- α-quartz SiO2 [P3221], C on O's site next to interstitial F, charge -1, atom: F with 1 C at 1.46 Å, part of the defect: r2SCAN ΔSCF (remark: such values missed their lab check, which had only other elements) F 1s core-level binding energy shift relative to substitutional F on the O site in charge state +1 -6.47 eV, F 1s initial-state CLS vs. F_O (q = +1) -5.77 eV, final-state component of the F 1s CLS (vs. F_O with q = +1) -0.70 eV